Simulation summary

r2SCAN + SOC gives orthorhombic InCo5Sc12 (Immm) an anisotropy constant K of 0.011 MJ/m³ and a MCA energy of 0.0080 meV per magnetic atom.
r2SCAN + SOC predicts that tetragonal FeLaGe (P4/nmm) has an anisotropy constant K of 0.14 MJ/m³ and a MCA energy of 0.056 meV per magnetic atom.
r2SCAN + SOC gives orthorhombic IrRhCoNb (Pmmm) an anisotropy constant K of 0.094 MJ/m³ and a MCA energy of 0.033 meV per magnetic atom.
r2SCAN + SOC predicts that cubic VHfF6 (Fm-3m) has an anisotropy constant K of -0.014 MJ/m³ and a MCA energy of -0.012 meV per magnetic atom.
r2SCAN + SOC predicts that rhombohedral Pd3Ni3Se8 (R-3m) has an anisotropy constant K of 0.12 MJ/m³ and a MCA energy of 0.19 meV per magnetic atom.
r2SCAN + SOC predicts that rhombohedral Al5Cr (R-3c) has an anisotropy constant K of -0.013 MJ/m³ and a MCA energy of -0.0074 meV per magnetic atom.
r2SCAN + SOC gives rhombohedral Al4Co3 (R-3m) an anisotropy constant K of -0.98 MJ/m³ and a MCA energy of -0.18 meV per magnetic atom.
r2SCAN + SOC gives orthorhombic Al2Mn3Ge (Cmmm) an anisotropy constant K of 0.016 MJ/m³ and a MCA energy of 0.0028 meV per magnetic atom.
r2SCAN + SOC gives orthorhombic CrNbP (Pnma) an anisotropy constant K of 0.17 MJ/m³, a MCA energy of 0.044 meV per magnetic atom, an anisotropy field Ba of 0.81 T, a dimensionless magnetic hardness (κ) of 0.87 and a BH_max limit of 56 kJ/m³.
r2SCAN + SOC predicts that TiCrRh6 (P4/mmm) has an anisotropy constant K of 0.061 MJ/m³ and a MCA energy of 0.042 meV per magnetic atom.
r2SCAN + SOC predicts that hexagonal Cu6RhNi2 (P-6m2) has an anisotropy constant K of 0.43 MJ/m³ and a MCA energy of 0.094 meV per magnetic atom.
r2SCAN + SOC gives cubic AuV3C (Pm-3m) an anisotropy constant K of 0.55 MJ/m³ and a MCA energy of 0.074 meV per magnetic atom.
r2SCAN + SOC predicts that rhombohedral VBe2RbF8 (R-3) has an anisotropy constant K of -0.15 MJ/m³ and a MCA energy of -0.15 meV per magnetic atom.
r2SCAN + SOC gives monoclinic Cr2V2C3 (C2/m) an anisotropy constant K of 0.054 MJ/m³ and a MCA energy of 0.011 meV per magnetic atom.
r2SCAN + SOC predicts that orthorhombic Co6Fe5Mn (Immm) has an anisotropy constant K of 0.043 MJ/m³, a MCA energy of 0.0031 meV per magnetic atom, an anisotropy field Ba of 0.045 T, a dimensionless magnetic hardness (κ) of 0.10 and a BH_max limit of 85 kJ/m³.
r2SCAN + SOC gives tetragonal Pt2Rh5Fe (I4/mmm) an anisotropy constant K of 1.34 MJ/m³ and a MCA energy of 0.94 meV per magnetic atom.
r2SCAN + SOC predicts that orthorhombic Co5CaGe3 (Cmcm) has an anisotropy constant K of 0.24 MJ/m³, a MCA energy of 0.039 meV per magnetic atom, an anisotropy field Ba of 1.2 T, a dimensionless magnetic hardness (κ) of 1.07 and a BH_max limit of 52 kJ/m³.
r2SCAN + SOC gives tetragonal Ni9MnSi2 (P4/mmm) an anisotropy constant K of -0.067 MJ/m³ and a MCA energy of -0.027 meV per magnetic atom.
r2SCAN + SOC gives InAlCr2O6 (R3) an anisotropy constant K of 0.020 MJ/m³ and a MCA energy of 0.0062 meV per magnetic atom.
r2SCAN + SOC predicts that hexagonal V4GeC2Sb (P-6m2) has an anisotropy constant K of 0.11 MJ/m³ and a MCA energy of 0.036 meV per magnetic atom.
r2SCAN + SOC gives tetragonal Pd2V3 (I4/mmm) an anisotropy constant K of 0.22 MJ/m³ and a MCA energy of 0.048 meV per magnetic atom.
r2SCAN + SOC predicts that trigonal MoInMgF6 (P-31c) has an anisotropy constant K of 0.86 MJ/m³, a MCA energy of 0.81 meV per magnetic atom, an anisotropy field Ba of 9.4 T, a dimensionless magnetic hardness (κ) of 4.51 and a BH_max limit of 11 kJ/m³.
r2SCAN + SOC gives NaGdTiO4 (P4/nmm) an anisotropy constant K of -0.61 MJ/m³ and a MCA energy of -0.34 meV per magnetic atom.
r2SCAN + SOC gives Ti2FeNiPd2Al2 (P-4m2) an anisotropy constant K of 0.081 MJ/m³ and a MCA energy of 0.056 meV per magnetic atom.
r2SCAN + SOC gives tetragonal Fe2SrSi2 (I4/mmm) an anisotropy constant K of 0.013 MJ/m³ and a MCA energy of 0.0035 meV per magnetic atom.
r2SCAN + SOC predicts that tetragonal Zn2Au4Mn (I4/mmm) has an anisotropy constant K of -1.04 MJ/m³ and a MCA energy of -0.79 meV per magnetic atom.
r2SCAN + SOC predicts that hexagonal MnLa6Sb2 (P-62m) has an anisotropy constant K of -0.034 MJ/m³ and a MCA energy of -0.062 meV per magnetic atom.
r2SCAN + SOC gives LaMnNiGe2 (I-4m2) an anisotropy constant K of -0.32 MJ/m³ and a MCA energy of -0.19 meV per magnetic atom.
r2SCAN + SOC predicts that Fe5Pt (Cmmm) has an anisotropy constant K of 0.98 MJ/m³, a MCA energy of 0.092 meV per magnetic atom, an anisotropy field Ba of 1.1 T, a dimensionless magnetic hardness (κ) of 0.49 and a BH_max limit of 1025 kJ/m³.
r2SCAN + SOC gives rhombohedral RhCo3Ti4 (R-3m) an anisotropy constant K of 0.0089 MJ/m³ and a MCA energy of 0.0020 meV per magnetic atom.
r2SCAN + SOC gives hexagonal InNi3 (P63/mmc) an anisotropy constant K of 0.42 MJ/m³ and a MCA energy of 0.044 meV per magnetic atom.
r2SCAN + SOC predicts that hexagonal SnV4C2S (P-6m2) has an anisotropy constant K of 0.036 MJ/m³ and a MCA energy of 0.011 meV per magnetic atom.